First-principles data

Ba2Fe3O8 (P-1) (T/K = 300) was studied in r2SCAN+U, where its cubic anharmonic force as a percentage of the harmonic force at classical thermal displacements equals 17, its percentage share of four-phonon interactions in the scattering of heat-conducting phonons equals 8 and its wave-like tunneling share of κL in percent equals 10.

Au3LaO12Sc4 (Im-3) (T/K = 300) was studied in r2SCAN, where its cubic anharmonic force as a percentage of the harmonic force at classical thermal displacements equals 15, its percentage share of four-phonon interactions in the scattering of heat-conducting phonons equals 5 and its wave-like tunneling share of κL in percent equals 3.

pyroxene Ge2NaO6V (T/K = 600) was studied in r2SCAN+U, where its cubic anharmonic force as a percentage of the harmonic force at classical thermal displacements equals 23, its percentage share of four-phonon interactions in the scattering of heat-conducting phonons equals 14 and its wave-like tunneling share of κL in percent equals 28.

Ce3BeCrS7 (P63) (at 600 K) was studied in r2SCAN, where its cubic anharmonic force as a percentage of the harmonic force at classical thermal displacements equals 26, its percentage share of four-phonon interactions in the scattering of heat-conducting phonons equals 8 and its wave-like tunneling share of κL in percent equals 18.

Within r2SCAN+U, rhombohedral LaNiO3 (T/K = 300) is found to have a cubic anharmonic force as a percentage of the harmonic force at classical thermal displacements of 19, a percentage share of four-phonon interactions in the scattering of heat-conducting phonons of 12 and a wave-like tunneling share of κL in percent of 16.

Within r2SCAN+rVV10, Al2SSe2 (I4_1md) (T/K = 300) is found to have a cubic anharmonic force as a percentage of the harmonic force at classical thermal displacements of 17, a percentage share of four-phonon interactions in the scattering of heat-conducting phonons of 25 and a wave-like tunneling share of κL in percent of 4.

Within r2SCAN, Sr2ScGaO5 (Ima2) (at 600 K) is found to have a cubic anharmonic force as a percentage of the harmonic force at classical thermal displacements of 24, a percentage share of four-phonon interactions in the scattering of heat-conducting phonons of 17 and a wave-like tunneling share of κL in percent of 39.

Within r2SCAN, kiddcreekite (Cu6S8SnW) (T/K = 300) is found to have a cubic anharmonic force as a percentage of the harmonic force at classical thermal displacements of 20, a percentage share of four-phonon interactions in the scattering of heat-conducting phonons of 14 and a wave-like tunneling share of κL in percent of 3.